Computed values

Within PET-MAD-S 1.6 (machine-learned potential), In5P2Sb3 [Imm2] is found to have a formation enthalpy of -0.26 eV per atom.